Simulation summary

formula & system & method & remark & result \\
\hline
bare (100) face of TiN & reaction [CH3O3S]* + Ru(tmm)(CO)3 → [CH3O3S]Ru(tmm)(CO)2* + CO (Ru(tmm)(CO)3 = tricarbonyl(trimethylenemethane)ruthenium) at a full inhibitor layer of methanesulfonic acid (bound by MeSO3H → CH3SO3* + ½ H2; 5.6 per nm²), simulation cell cross-section 1.78 nm² & optB88-vdW//r2SCAN+rVV10 & not checked against measurements; its electronic state is in doubt & activation barrier from the adsorbed state 1.76 eV \\
amorphous HfO₂ surface with an OH density of 6.7 nm⁻² & reaction [C4H9S]* + Y(MeCp)3 → MeCp* + [C4H9S]Y(MeCp)2 (Y(MeCp)3 = tris(methylcyclopentadienyl)yttrium) at a full inhibitor layer of butanethiol (bound by BuSH + OH* → C4H9S* + H2O; 3.3 per nm²), simulation cell cross-section 1.19 nm² & ωB97M-V//r2SCAN+rVV10 & not checked against measurements; crowded by its periodic images; from a constrained structure, not a true saddle; one patch of a glass that a learned potential made & activation barrier from the adsorbed state 1.21 eV \\
amorphous Si3N4 with 4.3 NH2 and 4.3 NH per nm², carrying the product of N-H* + MoCp2H2 → N-MoH2(C5H5)* + CpH & reaction MoH2(C5H5)* + H2 → MoH3* + CpH, 1.16 nm² cell & optB88-vdW//r2SCAN+rVV10 & not checked against measurements; a lower path may exist; includes a rearrangement of the surface; its edge-sharing tetrahedra may be unusually reactive; one patch of a glass that a learned potential made; the slab has a lower form & activation barrier from the adsorbed state 0.59 eV \\
Si₀.₅Ge₀.₅(100)-(2×1) with the dangling bond of each dimer atom saturated by one H & reaction Ge-H* + Hf(NEtMe)4 → Ge-Hf(NEtMe)3* + HNEtMe (Hf(NEtMe)4 = tetrakis(ethylmethylamido)hafnium), simulation cell cross-section 1.22 nm² & rev-vdW-DF2//r2SCAN+rVV10 & r2SCAN+rVV10 missed its lab check on barriers; crowded by its periodic images; one random arrangement of the alloy & activation barrier from the adsorbed state 0.27 eV; saddle-point energy relative to the isolated reactants -0.51 eV \\